LDA run on Ag5In2Sn intermetallic in Pmmm (remark: doubtful: it includes the strain energy of another functional's geometry) finished: formation energy per atom = 0.01 eV atom⁻¹
PBEsol run on vacancy-ordered double perovskite cesium tellurium bromide, neutral vacant Br site, supercell of 36 atoms finished: calculated E_LUMO − E_HOMO = 0.367 eV
HSEsol+SOC run on NbCuSn intermetallic in Pnma, (010) surface plane, film 7.8 angstroms in thickness finished: DOS within ~0.2 eV of EF = 0.373 states/eV per atom
r2SCAN run on LaNiCuGa intermetallic in R3m, (11-20) surface plane, film 4.2 angstroms in thickness finished: mean distance to the closest neighbouring atom = 2.519 Å, slab thickness between the outermost nuclei = 2.172 Å, shortest interatomic contact = 2.352 Å
PBEsol+DMFT run on platinum iron oxide PtFeO2 in R-3m, (11-20) surface plane, film 5.6 angstroms in thickness finished: calculated band-gap energy = 0.00 eV
r2SCAN run on KMgAgSe2 in P2/c finished: cell volume per atom = 27.8 Å³ per atom
r²SCAN+D3(BJ) run on Pd4AgSn intermetallic in C2/m, (100) surface plane, film 4.2 angstroms in thickness finished: E_surf = 1.91 J/m2
HSE06 run on SrCaMgPAs in Cmc21, neutral Sr-on-Ca antisite, 60-atom simulation cell, with respect to the elemental phases (remark: doubtful: it includes the strain energy of another functional's geometry) finished: defect formation enthalpy ΔHf = 0.20 eV
HSE06 run on silver mercury indium sulfide AgHg2InS4 in Cm finished: calculated largest energy gap near the Fermi level = 0.701 eV, calculated E_LUMO − E_HOMO = 0.701 eV
PET-OMat-S (machine-learned potential) run on lanthanum ruthenium iron silicide La2RuFeSi4 in Amm2, neutral Fe-on-Si antisite (site 2 of 4), 32-atom simulation cell, with respect to the elemental phases finished: defect formation enthalpy ΔHf = 2.19 eV
BEEF-vdW run on CaBi intermetallic in P4/mmm finished: calculated band-gap energy = 0.00 eV
r2SCAN run on scandium indium nitride ScInN2 in Pmma, (010) surface plane, film 8.1 angstroms in thickness finished: VBM depth below vacuum = 3.76 eV